Formula, Space group, Functional, Unscreened plasma frequency [eV], RMS Fermi velocity [×10⁵ m/s], λ × ρ_0 [×10⁻¹⁶ Ω m²], Smallest principal plasma frequency [eV], ħω_p (max) [eV], ρ × λ (best axis) [×10⁻¹⁶ Ω m²]
tetragonal Zr4MnZn3, "P4/mmm, #123", r2SCAN, 2.83, 3.26, 21.8, 1.74, 3.24, 16.9
orthorhombic MgRu2Si, "Cmcm, #63", r2SCAN, 4.63, 5.53, 13.9, 2.64, 6.07, 7.91
monoclinic RhAg2Au8, "C2/m, #12", r2SCAN, 5.17, 7.21, 14.2, 4.65, 5.52, 12.5
rhombohedral Ca3Au8Sn, "R3m, #160", r2SCAN, 3.04, 5.32, 29.7, 2.93, 3.25, 25.9